First-principles data

PET-OMat-S (machine-learned potential) predicts that FeB-type TiSi (space group Pnma) (+0.8% uniaxial strain along [010]) has an E(ε) − E(0) of 0.545 meV atom⁻¹ and a σ (uniaxial, tension positive) of 1.525 GPa.

DFT-PBE gives C$_{2}$SiN$_{4}$ (space group Cc) (+2.25% shear strain between [010] and [001]) an E(ε) − E(0) of 1.574 meV atom⁻¹ and a shear stress τ of 2.960 GPa.